Within DFT-PBEsol, KLaRu2O6 (P4/mmm) (+2.4% shear strain between [110] and [001]) is found to have an electronic DOS in a window of about ±0.2 eV centered on the Fermi energy of 0.684 states/eV per atom, a degree of spin polarisation around EF of 7.25 %, an E_strain of 1.506 meV atom⁻¹ and a shear stress component of 1.686 GPa. trigonal Ge2SbAuTe5 (No. 156) (biaxial ε∥ = +2%, (0001) plane) was studied in DFT (LDA), where its electronic DOS in a window of about ±0.2 eV centered on the Fermi energy equals 0.672 states/eV per atom. Within DFT-PBE, monoclinic ordered Co2Hf0.5Zr0.5Si2 (No. 12) is found to have an electronic DOS in a window of about ±0.2 eV centered on the Fermi energy of 0.518 states/eV per atom. Within DFT-PBE, tetragonal MgSnS2 (No. 123) is found to have an electronic DOS in a window of about ±0.2 eV centered on the Fermi energy of 0.063 states/eV per atom, a modulus of rigidity (Hill average) of 34.28 GPa, an E_Hill of 86.37 GPa, an elastic modulus C11 of 103.7 GPa, an elastic modulus C12 of 54.55 GPa and an elastic modulus C13 of 22.90 GPa. Within DFT-PBEsol, a sheet of TaSe2 (on the lattice of MoSe2) is found to have an electronic DOS in a window of about ±0.2 eV centered on the Fermi energy of 0.900 states/eV per atom. Within DFT-r2SCAN, tetragonal LaNi2P2 (No. 139) (shear strain of +3.6% between the [110] and [001] directions) is found to have an electronic DOS in a window of about ±0.2 eV centered on the Fermi energy of 0.396 states/eV per atom, an E_strain of 6.509 meV atom⁻¹ and a shear stress component of 3.728 GPa. Within BLYP, rhombohedral Nb2W2Mo3 (No. 160) (at 20 GPa) is found to have an electronic DOS in a window of about ±0.2 eV centered on the Fermi energy of 0.774 states/eV per atom. tetragonal Sr2RuSnO6 (No. 87) (uniaxial [001] strain of +1.6%, laterally clamped) was studied in DFT-PBE, where its electronic DOS in a window of about ±0.2 eV centered on the Fermi energy equals 0.455 states/eV per atom, its degree of spin polarisation around EF equals -99.26 %, its maximum local spin moment equals 1.416 μ_B, its E_strain equals 2.697 meV atom⁻¹ and its longitudinal stress in uniaxial tension (+) or compression (−) equals 4.051 GPa. Within RPBE, MnAg (Pm-3m) (on the lattice of CdAg) is found to have an electronic DOS in a window of about ±0.2 eV centered on the Fermi energy of 0.635 states/eV per atom, a Fermi velocity averaged over the Fermi surface of 6.335 10⁵ m/s, a degree of spin polarisation around EF of -44.14 %, a modulus of rigidity (Hill average) of 16.79 GPa, an E_Hill of 42.84 GPa and an elastic modulus C11 of 41.78 GPa. Within DFT-PBE, rhombohedral CSi3 (No. 160) is found to have an electronic DOS in a window of about ±0.2 eV centered on the Fermi energy of 0.187 states/eV per atom and a Fermi velocity averaged over the Fermi surface of 6.448 10⁵ m/s. rhombohedral SrTi2HfO6 (No. 155) (at 1.5 GPa) was studied in DFT-r2SCAN, where its electronic DOS in a window of about ±0.2 eV centered on the Fermi energy equals 0.299 states/eV per atom, its degree of spin polarisation around EF equals 81.36 % and its maximum local spin moment equals 0.577 μ_B. Within DFT-PBEsol, CoFe (Pm-3m) is found to have an electronic DOS in a window of about ±0.2 eV centered on the Fermi energy of 0.753 states/eV per atom, a Fermi velocity averaged over the Fermi surface of 3.319 10⁵ m/s, a degree of spin polarisation around EF of -64.65 %, a modulus of rigidity (Hill average) of 98.91 GPa, an E_Hill of 257.5 GPa and an elastic modulus C11 of 291.7 GPa. Within DFT-PBE, monoclinic ordered PbGe0.6Si0.4 (No. 8) (using the Sn5Ge3Si2 cell parameters) is found to have an electronic DOS in a window of about ±0.2 eV centered on the Fermi energy of 0.118 states/eV per atom. B2 PtAl (Pm-3m) (+1.5% biaxial strain in the (001) plane, other dimensions held) was studied in DFT-PBE, where its electronic DOS in a window of about ±0.2 eV centered on the Fermi energy equals 0.349 states/eV per atom, its E_strain equals 7.882 meV atom⁻¹ and its half-trace of the in-plane stress tensor (compression negative) equals 5.323 GPa. rhombohedral AlGaNAs (No. 160) was studied in DFT-PBEsol, where its electronic DOS in a window of about ±0.2 eV centered on the Fermi energy equals 0.336 states/eV per atom and its Fermi velocity averaged over the Fermi surface equals 6.364 10⁵ m/s. Within rev-vdW-DF2, CrVS4 (P-6m2) (+1.5% biaxial strain in the (0001) plane, other dimensions held) is found to have an electronic DOS in a window of about ±0.2 eV centered on the Fermi energy of 0.395 states/eV per atom, a degree of spin polarisation around EF of -26.33 % and a maximum local spin moment of 0.584 μ_B. trigonal Sc2C (discandium carbide) (No. 164) was studied in DFT-PBEsol, where its electronic DOS in a window of about ±0.2 eV centered on the Fermi energy equals 0.898 states/eV per atom, its Fermi velocity averaged over the Fermi surface equals 2.167 10⁵ m/s, its elastic modulus C11 equals 188.5 GPa, its elastic modulus C12 equals 61.76 GPa, its elastic modulus C13 equals 16.77 GPa and its elastic modulus C33 equals 136.1 GPa. Within DFT-r2SCAN, monoclinic PdPt3SiGe3 (No. 6) is found to have an electronic DOS in a window of about ±0.2 eV centered on the Fermi energy of 0.263 states/eV per atom. Within DFT (LDA), trigonal ReSSe (No. 164) is found to have an electronic DOS in a window of about ±0.2 eV centered on the Fermi energy of 0.628 states/eV per atom. Within DFT-r2SCAN, Ag6ZnSn (Pmm2) is found to have an electronic DOS in a window of about ±0.2 eV centered on the Fermi energy of 0.322 states/eV per atom. Within DFT-PBE, tetragonal AgCuSn (No. 107) (at 16 GPa) is found to have an electronic DOS in a window of about ±0.2 eV centered on the Fermi energy of 0.251 states/eV per atom and a Fermi velocity averaged over the Fermi surface of 11.10 10⁵ m/s. tetragonal Ba2SbVO6 (No. 123) was studied in DFT (LDA), where its electronic DOS in a window of about ±0.2 eV centered on the Fermi energy equals 0.296 states/eV per atom, its degree of spin polarisation around EF equals 68.37 % and its maximum local spin moment equals 1.122 μ_B. TiWCN (R3m) (on the lattice of TiNbCN) was studied in PW91, where its electronic DOS in a window of about ±0.2 eV centered on the Fermi energy equals 0.356 states/eV per atom and its Fermi velocity averaged over the Fermi surface equals 5.780 10⁵ m/s. Within DFT-PBE, orthorhombic W2Re (No. 69) (biaxial ε∥ = -1%, (001) plane) is found to have an electronic DOS in a window of about ±0.2 eV centered on the Fermi energy of 0.737 states/eV per atom and a Fermi velocity averaged over the Fermi surface of 6.948 10⁵ m/s.